Calculated properties

Ti$_{2}$W [I4/mmm, #139] / DFT-r2SCAN / volume: 16.6 Å³ per atom
ScAl5N6 [P-4m2], -0.8% biaxial strain in the (110) plane / DFT-r2SCAN / volume: 11.0 Å³ per atom
RbLi2Sb [Amm2] / SevenNet-0 (machine-learned potential) / volume: 30.1 Å³ per atom
K$_{2}$RbSc$_{3}$Te$_{6}$ [Cm, #8] / DFT-r2SCAN / volume: 33.4 Å³ per atom
SrIn$_{4}$AgPd$_{2}$ [Immm, #71] / HISS / volume: 22.4 Å³ per atom
AlB3N4 [P-43m], +3% uniaxial strain along [111] / DFT-r2SCAN / volume: 7.1 Å³ per atom
ordered In$_{0.5}$Al$_{0.25}$Ga$_{0.25}$P$_{0.75}$As$_{0.25}$ [Cm, #8] / DFT-r2SCAN / volume: 23.5 Å³ per atom
MgMn$_{3}$SeTe$_{3}$ [C2, #5] / optPBE-vdW / volume: 30.1 Å³ per atom
Hg3MgZn3Se7 [P1] / DFT-r2SCAN / volume: 25.9 Å³ per atom
Ba$_{3}$P$_{2}$ [P$\bar{3}$m1, #164] / DFT (LDA) / volume: 33.5 Å³ per atom
Sc3Si5 [P-62m] / MS0 / volume: 16.9 Å³ per atom
Tl$_{2}$PdClBr$_{3}$ [Amm2, #38] / MACE-MPA-0 (machine-learned potential) / volume: 37.3 Å³ per atom